According to r²SCAN, YFe₄Al₈ in I4/mmm, #139 has a mass per unit volume of 4.62 g cm⁻³, a decomposition energy (negative if stable) of -28 meV/atom, a crystal binding energy relative to isolated atoms of 4.34 eV atom⁻¹ and a D(EF) of 0.48 per eV per atom.
According to r²SCAN+rVV10, Ag2HgGeTeS3 in Cm has a mass per unit volume of 6.06 g cm⁻³, a decomposition energy (negative if stable) of 42 meV/atom and a crystal binding energy relative to isolated atoms of 3.06 eV atom⁻¹.
At the r²SCAN+U level, Fe-langasite Ba₃Fe₃SbSi₂O₁₄ (remark: the magnetic order is undecided) shows a magnetic moment per atom of 0.22 Bohr magnetons per atom.
According to r²SCAN, the (3 1 1) surface plane of Sc₆In₂O in Fm-3m, #225 has a specific surface energy of 1.38 J/m².